Compound, Symmetry, System, Method, Result
SrMgAg2In2, P-3m1, -, HSE06, formation energy per atom -0.30 eV per atom
C5H12Cl2N4OZn, P-1, 3 GPa, r²SCAN+D3(BJ), maximum distance from Zn to its first-shell neighbors 2.258 Å; volumetric strain -13.58 %